Relaxed structures from a DFT study of the reaction O-SiH(NMe2)2* + tBuOH → O-SiH(NMe2)(OtBu)* + HNMe2 (co-reactant's ligand exchange; following O-H* + SiH(NMe2)3 → O-SiH(NMe2)2* + HNMe2; the grafted Si is bonded to one O of the surface) on α-cristobalite SiO2(101) with 4.9 single silanols per nm²

They can include metastable forms, forms that only their symmetry keeps from distorting, and reference structures, such as a clean host or a free molecule. Many lattices were held, and may come from another functional. Learned potentials proposed many of the starting structures, and made any amorphous part.

A slab (8 C, 38 H, 2 N, 65 O and 33 Si atoms), relaxed in r2SCAN+rVV10 with the first 40 atoms held:
146
Lattice="12.8567 0 0 -2.0524 12.6918 0 0 0 27.5" pbc="T T F"
H 7.08 2.814 6
H 3.353 5.987 6
H -0.375 9.16 6
H 8.755 12.333 6
H 1.73 0.184 6.474
H 10.859 3.357 6.474
H 7.132 6.53 6.474
H 3.405 9.703 6.474
O 5.86 1.102 7.332
O 2.133 4.275 7.332
O 11.262 7.448 7.332
O 7.535 10.621 7.332
Si 6.589 2.542 7.355
Si 2.862 5.715 7.355
Si -0.866 8.888 7.355
Si 8.264 12.061 7.355
Si 2.254 0.294 7.843
O 9.266 0.518 7.774
Si 11.383 3.467 7.843
O 5.539 3.691 7.774
Si 7.656 6.64 7.843
O 1.812 6.864 7.774
Si 3.929 9.813 7.843
O 10.942 10.037 7.774
O 0 2.816 7.898
O 9.129 5.989 7.898
O 5.402 9.162 7.898
O 1.675 12.335 7.898
Si 5.232 0.017 8.345
O 2.383 1.84 8.29
Si 1.505 3.19 8.345
O 11.512 5.013 8.29
Si 10.634 6.363 8.345
O 7.785 8.186 8.29
Si 6.907 9.536 8.345
O 4.058 11.358 8.29
O 7.806 2.577 8.414
O 4.078 5.75 8.414
O 0.351 8.923 8.414
O 9.48 12.096 8.414
Si 9.108 1.721 8.848
Si 10.773 11.238 8.848
O 10.411 2.677 8.867
Si 5.379 4.889 8.851
O 6.678 5.851 8.868
Si 1.651 8.065 8.861
O 2.955 9.02 8.868
O -0.772 12.184 8.872
O 5.297 0.655 9.814
O 1.561 3.792 9.848
O 10.689 7.02 9.814
O 6.847 10.173 9.843
O 8.937 1.142 10.345
O 5.199 4.276 10.335
O 10.484 10.671 10.332
O 1.474 7.504 10.371
O 0.161 2.069 11.248
O 9.247 5.298 11.151
Si 10.026 6.716 11.245
O 1.848 11.627 11.228
Si 4.637 0.378 11.25
Si 0.937 3.492 11.304
Si 6.289 9.934 11.344
O 5.53 8.503 11.373
O 3.575 1.555 11.553
O 8.99 7.895 11.614
O -0.092 4.684 11.664
O -0.295 10.154 11.823
Si 11.083 10.789 11.828
O 5.274 11.092 11.845
Si 9.457 1.355 11.863
Si 5.706 4.459 11.862
Si 1.947 7.675 11.916
O 10.914 0.702 12.094
O 7.197 3.875 12.081
O 3.423 7.06 12.143
O 9.604 2.922 12.239
O 5.792 6.023 12.238
Si 8.737 4.284 12.314
Si 1.188 10.596 12.298
O -1.625 12.334 12.294
O 5.799 0.469 12.364
Si 12.464 1.035 12.372
O 11.186 6.696 12.37
Si 4.972 7.4 12.422
O 2.037 9.227 12.36
O 7.535 9.958 12.376
O 2.074 3.463 12.462
O 8.404 0.619 12.833
Si 3.431 2.624 12.77
O 4.696 3.633 12.818
Si -0.353 5.845 12.763
O 0.91 6.848 12.847
Si 8.802 9.032 12.752
O 10.118 9.972 12.839
Si 5.056 12.343 12.857
O -0.204 1.707 13.849
O 8.95 5.028 13.754
O 1.179 11.272 13.769
H 0.966 12.212 13.84
O 5.173 7.915 13.956
H 9.859 5.007 14.093
H 0.686 1.648 14.219
O 3.231 1.806 14.156
O -0.732 5.158 14.194
H 6.063 8.227 14.179
O 8.429 8.322 14.169
H 8.661 7.388 14.263
H -0.363 4.282 14.36
O 4.77 11.913 14.384
H 7.035 2.546 14.607
H 4.023 1.436 14.655
H 8.797 2.552 14.757
H 5.243 6.171 15.192
C 7.861 2.481 15.323
Si 6.672 0.025 15.816
N 5.045 0.707 15.932
O 5.364 5.484 15.864
H 2.195 11.431 15.912
H 7.796 3.359 15.981
N 7.819 1.242 16.074
H 3.076 0.009 16.279
H 9.911 1.021 16.307
H 5.466 2.756 16.317
H 7.002 7.636 16.282
C 2.057 12.375 16.44
H 4.502 7.928 16.595
H 7.768 6.104 16.741
C 4.934 1.919 16.767
H 3.878 2.202 16.836
C 8.99 1.048 16.907
H 4.803 11.694 16.867
C 7.005 6.834 17.026
C 5.64 6.156 17.106
H 3.57 6.68 17.439
C 4.542 7.177 17.389
H 8.917 0.11 17.463
H 2.195 12.207 17.517
H 9.088 1.867 17.634
H 5.312 1.764 17.788
H 6.429 4.331 17.948
H 7.285 7.276 17.987
H 4.686 4.552 18.188
C 5.65 5.067 18.166
H 4.72 7.692 18.338
H 5.843 5.492 19.153

A slab (8 C, 38 H, 2 N, 65 O and 33 Si atoms), relaxed in r2SCAN+rVV10 with the first 40 atoms held:
146
Lattice="12.8567 0 0 -2.0524 12.6918 0 0 0 27.5" pbc="T T F"
H 7.08 2.814 6
H 3.353 5.987 6
H -0.375 9.16 6
H 8.755 12.333 6
H 1.73 0.184 6.474
H 10.859 3.357 6.474
H 7.132 6.53 6.474
H 3.405 9.703 6.474
O 5.86 1.102 7.332
O 2.133 4.275 7.332
O 11.262 7.448 7.332
O 7.535 10.621 7.332
Si 6.589 2.542 7.355
Si 2.862 5.715 7.355
Si -0.866 8.888 7.355
Si 8.264 12.061 7.355
Si 2.254 0.294 7.843
O 9.266 0.518 7.774
Si 11.383 3.467 7.843
O 5.539 3.691 7.774
Si 7.656 6.64 7.843
O 1.812 6.864 7.774
Si 3.929 9.813 7.843
O 10.942 10.037 7.774
O 0 2.816 7.898
O 9.129 5.989 7.898
O 5.402 9.162 7.898
O 1.675 12.335 7.898
Si 5.232 0.017 8.345
O 2.383 1.84 8.29
Si 1.505 3.19 8.345
O 11.512 5.013 8.29
Si 10.634 6.363 8.345
O 7.785 8.186 8.29
Si 6.907 9.536 8.345
O 4.058 11.358 8.29
O 7.806 2.577 8.414
O 4.078 5.75 8.414
O 0.351 8.923 8.414
O 9.48 12.096 8.414
Si 9.11 1.722 8.848
Si 10.773 11.237 8.845
O 10.407 2.681 8.863
Si 5.375 4.886 8.857
O 6.676 5.848 8.865
Si 1.652 8.068 8.862
O 2.958 9.019 8.864
O -0.773 12.182 8.869
O 5.323 0.674 9.799
O 1.55 3.806 9.839
O 10.682 7.021 9.814
O 6.838 10.17 9.845
O 5.18 4.272 10.338
O 10.476 10.65 10.319
O 8.967 1.14 10.351
O 1.474 7.55 10.386
O 9.18 5.337 11.141
Si 4.591 0.428 11.205
Si 9.989 6.74 11.234
O 1.813 11.669 11.163
O 0.099 2.134 11.252
Si 0.925 3.534 11.301
Si 6.266 9.939 11.339
O 5.512 8.506 11.386
O 3.548 1.621 11.451
O -0.083 4.76 11.635
O 8.969 7.94 11.581
O -0.314 10.191 11.848
Si 11.061 10.816 11.815
O 5.245 11.106 11.822
Si 9.447 1.389 11.876
Si 5.63 4.439 11.886
Si 1.912 7.759 11.937
O 7.143 3.896 12.107
O 10.898 0.768 12.201
O 9.554 2.963 12.23
O 3.377 7.136 12.204
O -1.656 12.371 12.226
O 5.751 0.496 12.336
Si 8.68 4.321 12.305
O 5.704 6.01 12.255
Si 1.163 10.689 12.288
Si 12.472 1.083 12.392
O 11.131 6.706 12.376
Si 4.94 7.415 12.445
O 2.013 9.315 12.379
O 7.503 9.984 12.381
O 2.055 3.492 12.455
Si -0.374 5.895 12.748
Si 8.781 9.062 12.734
O 8.363 0.644 12.819
Si 3.365 2.555 12.792
O 4.642 3.593 12.839
O 10.089 10.01 12.832
Si 5.013 12.376 12.796
O 0.848 6.946 12.852
O 8.917 5.064 13.747
O 1.162 11.467 13.708
H 1.014 12.442 13.725
O -0.073 1.704 13.868
O 5.199 7.927 13.976
O 3.178 1.619 14.057
H 0.87 1.679 14.113
H 9.835 5.045 14.061
O 8.414 8.328 14.144
O -0.735 5.189 14.177
H 8.67 7.399 14.229
H 6.107 8.205 14.169
O 4.695 11.956 14.342
H -0.308 4.345 14.361
H 6.838 2.539 14.482
H 8.59 2.629 14.697
H 4.338 1.014 14.927
C 7.638 2.548 15.23
H 5.26 6.079 15.164
Si 6.583 0.059 15.747
N 4.849 0.709 15.845
H 7.507 3.451 15.84
O 5.367 5.405 15.852
H 2.051 11.409 15.871
N 7.619 1.345 16.049
H 5.19 2.786 16.161
H 7.007 7.566 16.237
H 0.887 12.657 16.339
H 9.702 1.242 16.403
C 1.925 12.334 16.43
H 4.513 7.86 16.553
C 4.732 1.944 16.677
H 7.776 6.04 16.704
H 3.67 2.156 16.809
H 4.619 11.783 16.85
C 8.752 1.25 16.954
C 7.015 6.772 16.988
C 5.65 6.095 17.081
H 3.58 6.624 17.415
C 4.553 7.12 17.357
H 2.185 12.191 17.48
H 8.695 0.337 17.552
H 5.213 1.792 17.645
H 8.765 2.107 17.64
H 6.433 4.273 17.936
H 7.301 7.222 17.943
H 4.692 4.513 18.193
C 5.662 5.017 18.154
H 4.735 7.644 18.3
H 5.869 5.452 19.135

A slab (8 C, 38 H, 2 N, 65 O and 33 Si atoms), relaxed in r2SCAN+rVV10 with the first 40 atoms held:
146
Lattice="12.8567 0 0 -2.0524 12.6918 0 0 0 27.5" pbc="T T F"
H 7.08 2.814 6
H 3.353 5.987 6
H -0.375 9.16 6
H 8.755 12.333 6
H 1.73 0.184 6.474
H 10.859 3.357 6.474
H 7.132 6.53 6.474
H 3.405 9.703 6.474
O 5.86 1.102 7.332
O 2.133 4.275 7.332
O 11.262 7.448 7.332
O 7.535 10.621 7.332
Si 6.589 2.542 7.355
Si 2.862 5.715 7.355
Si -0.866 8.888 7.355
Si 8.264 12.061 7.355
Si 2.254 0.294 7.843
O 9.266 0.518 7.774
Si 11.383 3.467 7.843
O 5.539 3.691 7.774
Si 7.656 6.64 7.843
O 1.812 6.864 7.774
Si 3.929 9.813 7.843
O 10.942 10.037 7.774
O 0 2.816 7.898
O 9.129 5.989 7.898
O 5.402 9.162 7.898
O 1.675 12.335 7.898
Si 5.232 0.017 8.345
O 2.383 1.84 8.29
Si 1.505 3.19 8.345
O 11.512 5.013 8.29
Si 10.634 6.363 8.345
O 7.785 8.186 8.29
Si 6.907 9.536 8.345
O 4.058 11.358 8.29
O 7.806 2.577 8.414
O 4.078 5.75 8.414
O 0.351 8.923 8.414
O 9.48 12.096 8.414
Si 9.111 1.723 8.848
Si 10.772 11.236 8.844
O 10.407 2.684 8.864
Si 5.374 4.885 8.865
O 6.678 5.845 8.867
Si 1.652 8.073 8.865
O 2.961 9.018 8.865
O -0.774 12.183 8.869
O 5.334 0.653 9.812
O 1.522 3.841 9.819
O 10.664 6.993 9.83
O 6.881 10.153 9.843
O 10.484 10.636 10.315
O 8.972 1.145 10.351
O 5.167 4.295 10.358
O 1.462 7.61 10.409
O 1.741 11.689 11.147
Si 4.579 0.419 11.208
O 0.038 2.202 11.235
O 9.112 5.375 11.217
Si 0.875 3.594 11.273
Si 9.957 6.757 11.253
O 5.494 8.481 11.337
Si 6.255 9.912 11.31
O 3.563 1.637 11.433
O -0.11 4.835 11.613
O 8.967 7.991 11.57
O 5.234 11.11 11.693
Si 11.012 10.858 11.824
Si 9.422 1.408 11.884
Si 5.572 4.451 11.923
O -0.368 10.227 11.946
Si 1.875 7.827 11.966
O 10.876 0.813 12.239
O 9.498 2.98 12.237
O 7.082 3.914 12.172
O 3.336 7.215 12.25
O -1.689 12.423 12.164
O 5.628 6.018 12.318
Si 1.109 10.757 12.315
O 5.709 0.396 12.377
Si 12.453 1.137 12.385
O 2.032 3.562 12.391
Si 8.622 4.33 12.363
O 11.088 6.732 12.411
O 1.963 9.383 12.45
O 7.439 9.965 12.411
Si 4.912 7.453 12.46
Si 8.75 9.084 12.746
Si 5.028 12.317 12.743
O 8.325 0.645 12.797
Si 3.286 2.567 12.757
Si -0.401 5.937 12.76
O 10.018 10.085 12.844
O 4.578 3.587 12.861
O 0.804 7.013 12.871
O 1.142 11.62 13.703
H 0.974 12.623 13.724
O -0.008 1.734 13.844
O 8.867 5.022 13.827
O 5.174 8.073 13.943
O 2.927 1.614 13.974
H 0.96 1.677 14.023
H 9.784 4.982 14.14
O 8.424 8.319 14.149
O -0.719 5.211 14.187
H 8.703 7.396 14.218
H 6.099 8.208 14.194
O 4.853 11.718 14.245
H 6.195 1.785 14.261
H -0.264 4.381 14.374
H 2.223 4.183 14.944
H 3.49 9.467 14.967
H 2.228 11.514 14.978
C 6.345 2.109 15.29
H 7.243 2.74 15.325
H 3.101 2.046 15.599
H 5.471 2.7 15.579
H 3.698 4.748 15.742
H 1.863 9.355 15.689
C 2.864 9.774 15.806
N 2.763 11.262 15.845
Si 4.442 12.047 15.765
C 2.645 4.497 15.904
N 6.496 0.971 16.194
H 0.64 2.612 16.165
H 2.116 5.401 16.22
O 3.278 2.245 16.556
H 3.306 9.42 16.738
H 5.162 11.236 16.763
H 3.856 0.122 16.931
C 2.509 3.388 16.947
H 0.988 11.227 16.982
C 1.954 11.734 17
C 1.042 2.992 17.109
H 0.433 3.845 17.424
C 6.544 1.367 17.596
H 7.355 2.088 17.755
H 5.597 1.832 17.895
H 0.946 2.201 17.857
H 2.474 11.483 17.928
H 6.733 0.503 18.24
H 4.137 4.13 18.156
C 3.091 3.838 18.28
H 2.537 4.69 18.683
H 3.044 3.02 19.005

A slab (8 C, 38 H, 2 N, 65 O and 33 Si atoms), relaxed in r2SCAN+rVV10 with the first 40 atoms held:
146
Lattice="12.8567 0 0 -2.0524 12.6918 0 0 0 27.5" pbc="T T F"
H 7.08 2.814 6
H 3.353 5.987 6
H -0.375 9.16 6
H 8.755 12.333 6
H 1.73 0.184 6.474
H 10.859 3.357 6.474
H 7.132 6.53 6.474
H 3.405 9.703 6.474
O 5.86 1.102 7.332
O 2.133 4.275 7.332
O 11.262 7.448 7.332
O 7.535 10.621 7.332
Si 6.589 2.542 7.355
Si 2.862 5.715 7.355
Si -0.866 8.888 7.355
Si 8.264 12.061 7.355
Si 2.254 0.294 7.843
O 9.266 0.518 7.774
Si 11.383 3.467 7.843
O 5.539 3.691 7.774
Si 7.656 6.64 7.843
O 1.812 6.864 7.774
Si 3.929 9.813 7.843
O 10.942 10.037 7.774
O 0 2.816 7.898
O 9.129 5.989 7.898
O 5.402 9.162 7.898
O 1.675 12.335 7.898
Si 5.232 0.017 8.345
O 2.383 1.84 8.29
Si 1.505 3.19 8.345
O 11.512 5.013 8.29
Si 10.634 6.363 8.345
O 7.785 8.186 8.29
Si 6.907 9.536 8.345
O 4.058 11.358 8.29
O 7.806 2.577 8.414
O 4.078 5.75 8.414
O 0.351 8.923 8.414
O 9.48 12.096 8.414
Si 9.107 1.72 8.852
O 10.409 2.676 8.867
Si 5.379 4.891 8.85
O 6.68 5.849 8.866
Si 1.651 8.065 8.858
O 2.954 9.021 8.866
Si 10.776 11.238 8.85
O -0.773 12.189 8.869
O 5.248 0.657 9.823
O 1.545 3.823 9.829
O 10.676 7.011 9.82
O 6.899 10.171 9.834
O 5.199 4.292 10.34
O 10.529 10.663 10.338
O 8.929 1.15 10.355
O 1.465 7.493 10.36
O 0.125 2.13 11.245
O 9.22 5.331 11.205
Si 4.609 0.414 11.279
Si 0.888 3.559 11.274
Si 10.002 6.749 11.254
O 5.475 8.533 11.309
Si 6.271 9.943 11.303
O 1.816 11.67 11.3
O 3.575 1.61 11.616
O -0.146 4.755 11.607
O 8.978 7.945 11.595
O 5.271 11.157 11.677
Si 9.434 1.365 11.88
Si 5.692 4.518 11.866
Si 1.946 7.685 11.899
Si 11.076 10.83 11.852
O -0.307 10.193 11.956
O 10.9 0.739 12.118
O 7.166 3.906 12.117
O 3.414 7.06 12.132
O 5.809 6.085 12.214
O 9.561 2.932 12.257
O 2.056 9.243 12.307
O -1.645 12.388 12.265
O 5.794 0.497 12.375
Si 12.452 1.085 12.373
O 2.04 3.588 12.414
Si 8.71 4.3 12.352
O 11.157 6.751 12.388
Si 4.958 7.448 12.404
O 7.468 9.953 12.393
Si 1.198 10.613 12.371
Si -0.379 5.887 12.743
Si 3.376 2.742 12.759
O 4.65 3.737 12.829
O 0.89 6.885 12.838
Si 8.771 9.065 12.75
O 10.063 10.038 12.838
Si 5.049 12.318 12.781
O 8.387 0.609 12.852
O -0.187 1.763 13.843
O 8.932 5 13.812
O 1.138 11.253 13.845
O 5.141 8.024 13.905
H 9.843 4.965 14.142
H 0.707 1.686 14.204
O 3.076 2.053 14.205
O -0.74 5.163 14.162
H 6.04 8.217 14.202
O 8.447 8.334 14.168
O 4.745 11.67 14.224
H -0.36 4.29 14.318
H 8.712 7.409 14.253
H 1.878 11.471 14.44
H 3.623 1.305 14.483
H 7.439 2.584 14.604
H 5.781 2.209 15.101
H 2.532 7.501 15.056
H 0.65 9.146 15.116
H 2.983 9.217 15.063
C 6.81 2.294 15.456
C 2.478 8.437 15.637
H 9.331 1.303 15.653
Si 4.459 12.247 15.735
O 2.809 12.389 15.802
H 2.278 0.228 15.888
H 0.36 6.839 16.023
N 1.122 8.846 15.963
N 7.26 1.046 16.052
H 6.845 3.109 16.191
H 0.463 11.24 16.43
C 8.645 1.1 16.489
C 0.363 7.781 16.598
H 3.048 8.279 16.56
H 3.889 2.035 16.747
H -0.672 8.099 16.746
H 5.003 11.246 16.663
C 0.579 12.289 16.707
H 8.939 0.152 16.947
C 2.028 12.588 17.053
H 8.777 1.893 17.236
C 4.251 1.338 17.507
H 0.793 7.569 17.582
H -0.044 12.492 17.583
H 5.298 1.562 17.722
H 2.464 10.587 17.732
C 2.512 11.61 18.113
H 3.667 1.499 18.417
H 3.53 11.834 18.441
H 1.858 11.68 18.986

A slab (8 C, 38 H, 2 N, 65 O and 33 Si atoms), relaxed in r2SCAN+rVV10 with the first 40 atoms held:
146
Lattice="12.8567 0 0 -2.0524 12.6918 0 0 0 27.5" pbc="T T F"
H 7.08 2.814 6
H 3.353 5.987 6
H -0.375 9.16 6
H 8.755 12.333 6
H 1.73 0.184 6.474
H 10.859 3.357 6.474
H 7.132 6.53 6.474
H 3.405 9.703 6.474
O 5.86 1.102 7.332
O 2.133 4.275 7.332
O 11.262 7.448 7.332
O 7.535 10.621 7.332
Si 6.589 2.542 7.355
Si 2.862 5.715 7.355
Si -0.866 8.888 7.355
Si 8.264 12.061 7.355
Si 2.254 0.295 7.843
O 9.267 0.518 7.773
Si 11.383 3.467 7.843
O 5.539 3.691 7.773
Si 7.656 6.64 7.843
O 1.812 6.864 7.773
Si 3.929 9.813 7.843
O 10.941 10.037 7.773
O 0 2.816 7.898
O 9.129 5.989 7.898
O 5.402 9.162 7.898
O 1.675 12.335 7.898
Si 5.232 0.017 8.345
O 2.383 1.84 8.29
Si 1.505 3.19 8.345
O 11.512 5.013 8.29
Si 10.634 6.363 8.345
O 7.785 8.186 8.29
Si 6.907 9.536 8.345
O 4.058 11.358 8.29
O 7.806 2.577 8.414
O 4.078 5.75 8.414
O 0.351 8.923 8.414
O 9.481 12.096 8.414
Si 9.106 1.722 8.847
Si 10.777 11.238 8.844
O 10.409 2.675 8.865
Si 5.38 4.891 8.852
O 6.68 5.849 8.865
Si 1.651 8.068 8.861
O 2.957 9.019 8.865
O -0.774 12.19 8.869
O 5.221 0.628 9.845
O 1.542 3.831 9.823
O 10.67 7.013 9.821
O 6.952 10.153 9.83
O 8.904 1.156 10.344
O 5.207 4.294 10.343
O 10.538 10.641 10.323
O 1.455 7.535 10.377
O 0.094 2.169 11.245
O 9.229 5.329 11.215
Si 4.604 0.402 11.322
Si 0.889 3.58 11.271
Si 10.002 6.75 11.259
O 5.46 8.547 11.29
Si 6.278 9.942 11.275
O 1.769 11.676 11.353
O -0.135 4.788 11.596
O 8.966 7.939 11.604
O 5.303 11.195 11.55
O 3.596 1.613 11.686
Si 11.059 10.833 11.837
Si 9.435 1.363 11.859
Si 5.697 4.531 11.87
Si 1.933 7.714 11.919
O 10.896 0.711 12.044
O -0.334 10.187 12.013
O 7.171 3.919 12.126
O 3.403 7.083 12.125
O 9.572 2.926 12.248
O 5.807 6.105 12.201
O -1.653 12.394 12.228
Si 12.437 1.095 12.346
O 5.799 0.417 12.416
O 2.049 3.605 12.393
Si 8.719 4.293 12.36
O 11.157 6.766 12.394
Si 4.948 7.461 12.386
O 2.037 9.263 12.378
O 7.439 9.941 12.405
Si 1.164 10.627 12.435
Si -0.377 5.901 12.747
Si 8.751 9.064 12.749
Si 5.097 12.274 12.735
O 8.392 0.615 12.839
Si 3.383 2.777 12.802
O 4.658 3.769 12.843
O 10.028 10.059 12.82
O 0.887 6.902 12.856
O -0.157 1.745 13.808
O 8.945 4.983 13.824
O 5.118 8.044 13.891
O 1.103 11.297 13.911
H 9.859 4.955 14.147
O 4.958 11.466 14.117
O -0.737 5.163 14.158
H 6.009 8.28 14.177
O 8.457 8.355 14.185
O 3.224 2.18 14.299
H -0.318 4.31 14.325
H 8.702 7.424 14.269
H 0.207 1.089 14.46
H 2.413 1.71 14.525
H 1.904 11.406 14.511
H 9.423 11.666 14.61
H 6.776 2.301 14.696
H -0.446 12.05 14.83
H -1.552 9.989 15.046
H 5.271 1.438 15.056
H 3.46 9.382 15.123
O -1.038 12.62 15.358
C 6.198 1.809 15.494
H 11.241 0.335 15.727
Si 4.651 11.803 15.691
C 9.5 11.981 15.653
H 1.826 9.533 15.789
H 8.856 1.647 15.94
C 2.872 9.827 15.929
N 2.987 11.299 15.898
N 6.951 0.732 16.119
C -1.507 10.343 16.08
H 5.931 2.575 16.235
H 8.802 11.375 16.238
C 10.92 11.798 16.175
H -0.489 10.21 16.456
H 5.565 10.974 16.507
C 8.204 1.184 16.698
H 10.682 9.716 16.675
H 3.221 9.414 16.886
H 1.162 11.673 16.864
H 4.387 0.299 16.977
C 2.224 11.906 16.991
H 8.745 0.348 17.149
H 8.016 1.931 17.479
H -0.008 0.696 17.629
C -1.821 12.322 17.599
H 2.539 11.533 17.977
H -0.807 12.187 17.982
H 10.341 11.794 18.258

A slab (8 C, 38 H, 2 N, 65 O and 33 Si atoms), relaxed in r2SCAN+rVV10 with the first 40 atoms held:
146
Lattice="12.8567 0 0 -2.0524 12.6918 0 0 0 27.5" pbc="T T F"
H 7.08 2.814 6
H 3.353 5.987 6
H -0.375 9.16 6
H 8.755 12.333 6
H 1.73 0.184 6.474
H 10.859 3.357 6.474
H 7.132 6.53 6.474
H 3.405 9.703 6.474
O 5.86 1.102 7.332
O 2.133 4.275 7.332
O 11.262 7.448 7.332
O 7.535 10.621 7.332
Si 6.589 2.542 7.355
Si 2.862 5.715 7.355
Si -0.866 8.888 7.355
Si 8.264 12.061 7.355
Si 2.254 0.295 7.843
O 9.267 0.518 7.773
Si 11.383 3.467 7.843
O 5.539 3.691 7.773
Si 7.656 6.64 7.843
O 1.812 6.864 7.773
Si 3.929 9.813 7.843
O 10.941 10.037 7.773
O 0 2.816 7.898
O 9.129 5.989 7.898
O 5.402 9.162 7.898
O 1.675 12.335 7.898
Si 5.232 0.017 8.345
O 2.383 1.84 8.29
Si 1.505 3.19 8.345
O 11.512 5.013 8.29
Si 10.634 6.363 8.345
O 7.785 8.186 8.29
Si 6.907 9.536 8.345
O 4.058 11.358 8.29
O 7.806 2.577 8.414
O 4.078 5.75 8.414
O 0.351 8.923 8.414
O 9.481 12.096 8.414
Si 9.104 1.722 8.844
Si 10.778 11.239 8.848
O 10.41 2.673 8.866
Si 5.379 4.891 8.851
O 6.68 5.849 8.865
Si 1.65 8.067 8.862
O 2.956 9.018 8.865
O -0.772 12.19 8.869
O 1.561 3.834 9.821
O 10.67 7.009 9.823
O 6.961 10.149 9.83
O 5.209 0.612 9.853
O 8.877 1.158 10.337
O 5.207 4.286 10.339
O 10.547 10.67 10.341
O 1.451 7.538 10.38
O 0.12 2.136 11.189
O 9.22 5.323 11.212
Si 4.611 0.39 11.339
Si 0.899 3.556 11.26
Si 10.003 6.74 11.261
O 5.449 8.546 11.28
Si 6.275 9.936 11.268
O 1.787 11.659 11.404
O 5.306 11.197 11.526
O -0.143 4.749 11.585
O 8.974 7.933 11.611
O 3.599 1.594 11.712
Si 9.427 1.361 11.843
Si 5.693 4.527 11.865
Si 1.924 7.696 11.927
Si 11.054 10.847 11.864
O 10.892 0.708 11.985
O -0.34 10.204 12.046
O 7.166 3.912 12.13
O 3.4 7.075 12.123
O 9.568 2.92 12.244
O 5.808 6.103 12.185
Si 12.42 1.107 12.312
O -1.666 12.403 12.293
O 5.82 0.422 12.418
O 2.04 3.571 12.402
Si 8.714 4.287 12.357
O 11.16 6.737 12.393
Si 4.945 7.455 12.376
O 2.014 9.238 12.414
O 7.429 9.929 12.403
Si 1.162 10.615 12.48
Si -0.38 5.859 12.74
Si 5.11 12.264 12.722
O 8.41 0.6 12.839
Si 3.386 2.766 12.82
O 4.649 3.775 12.837
Si 8.746 9.06 12.752
O 10.017 10.059 12.828
O 0.886 6.858 12.851
O -0.253 1.835 13.753
O 8.946 4.974 13.822
O 5.125 8.033 13.881
O 1.103 11.269 13.967
H 9.863 4.949 14.138
O -0.734 5.1 14.142
O 4.979 11.43 14.089
H -0.394 4.198 14.232
H 6.02 8.263 14.165
O 8.445 8.348 14.186
O 3.26 2.196 14.327
H 8.696 7.42 14.272
H 0.233 1.281 14.414
H 1.909 11.382 14.543
H 2.501 1.67 14.608
H 6.777 2.278 14.708
H 9.325 12.348 14.918
H -0.535 12.211 15.013
H 5.308 1.386 15.13
H 3.487 9.364 15.06
H 10.23 10.846 15.193
O 1.097 0.28 15.454
C 6.25 1.766 15.528
C 9.812 11.731 15.679
Si 4.743 11.761 15.674
H 8.937 1.614 15.775
H 1.909 9.502 15.854
C 2.966 9.779 15.926
N 3.096 11.249 15.951
N 7.054 0.691 16.093
H 11.886 1.703 16.296
H 6.011 2.515 16.293
H 5.705 10.942 16.448
H 9.045 11.393 16.382
C -1.964 12.51 16.416
C 8.344 1.149 16.578
H 3.38 9.318 16.834
H 8.919 0.315 16.988
C 12.388 1.084 17.044
H -0.823 10.763 16.988
H 4.538 0.204 17.12
H 1.364 11.525 17.09
C 2.419 11.807 17.122
H 8.212 1.896 17.372
H 0.333 1.668 17.505
C -1.289 11.634 17.458
H 11.659 0.825 17.815
H -0.527 12.197 18.001
H 2.838 11.432 18.068
H 10.829 11.269 18.176
